DFT results

* Mo2C (space group Pbcn), Nb migration by the vacancy mechanism, on Mo's site, paired with a vacancy of Mo, axes a < c < b: r2SCAN meta-GGA (remark: this method missed its lab check) extrinsic diffusion activation energy (fixed vacancy concentration) 2.53 eV